{"formula": "Ni15Cr2Y2", "sg": "R-3m", "xc": "r²SCAN", "saturation magnetic polarisation Js [T]": 0.30, "spin polarization at the Fermi level [%]": -59}